First-principles data

1. C40 TaSi2 (space group P6222): SevenNet-l3i5 (machine-learned potential) formation energy -0.48 eV/atom [experimental value: formation enthalpy -116 kJ/mol, or -0.401 eV/atom (298.15 K)]
2. Al2NP (space group P-4m2): r²SCAN formation energy -0.95 eV/atom